DFT results

* Ni2Sn2Sb [P21/m, no. 11]: r2SCAN-L (remark: doubtful: it includes the strain energy of another functional's geometry) formation energy per atom -0.06 eV per atom
* MgZn6Se7 [R3m], neutral H interstitial, 42-atom cell: r2SCAN+D3(BJ)-ATM (remark: doubtful: the moment doesn't fit the electron count, so bands are partly filled on this k-mesh) calculated widest DOS gap near the Fermi level EF 1.881 eV, calculated HOMO-LUMO energy gap ΔEHL 0.000 eV
* ordered CaPt2Ga1.5Al0.5 [P-4m2, no. 115], neutral Pt vacancy (site 3 of 3), 30-atom cell, from the pure elements: DFT-PBEsol formation energy E_f 2.62 eV
* Pd3As [P1, no. 1], substitutional Si on the As site, 1 in 8: r2SCAN-L (remark: doubtful: it includes the strain energy of another functional's geometry) substitution energy -0.79 eV